Calculated properties

MoSbCl8 [Immm] by r2SCAN+U+rVV10 => magnetic moment 0.00 μB/atom
LaTlO2 [R-3m] by r2SCAN+rVV10 => mass density 8.21 g/cc
Ni5ThH6 [P3m1] by r²SCAN => cell volume per atom 8.3 Å^3/atom
K2OsTaO6 [Fm-3m] by r²SCAN => mass density 7.39 g/cc, atomisation energy per atom 5.68 eV per atom
SnPd2K2 [Immm] by r²SCAN => cell volume per atom 27.4 Å^3/atom
cadmium silicon phosphide chalcopyrite by r2SCANh => ΔE_f -0.30 eV per atom; vs observed: formation enthalpy -108.8 kJ/mol, or -0.2819 eV/atom
ZnCu2O3 [F222] by constrained RPA (on PBEsol's bands without spin) => cRPA Hubbard U for the frontier d bands 2.5 eV, U_cRPA/W for the frontier d states 1.54, energy needed to transfer an electron from one ion to another, normalized by its orbitals' broadening from hopping 1.48
CaNaN [F-43m] by r²SCAN => cell volume per atom 16.2 Å^3/atom